Calculated properties

Formula  Space group  Method  Formation energy [eV atom⁻¹]
Ga2AlAs3  I-4m2  PET-MAD-S 1.6 (machine-learned potential)  -0.5